Calculated properties

Crystal & Case & Theory & Remark & cut-off frequency below which phonon modes account for 50% of the lattice heat conduction [THz] & Phonon MFP at 50% thermal conductivity accumulation [nm] \\
\hline
4H-SiC & Gd substituting for Si, 4H polytype, quasi-cubic (k) Si site, charge -1, no free-carrier scattering, 1e20 defects/cm³, 300 K, relaxation-time approximation & r2SCAN + T-matrix and Boltzmann transport & this method missed its lab check on dopants that give free carriers; the defect's scattering is probably a little low & 5.8 & 87 \\